Simulation summary

MgZnS2 (I-42d, tetragonal) by BLYP → computed minimum direct band gap 2.550 eV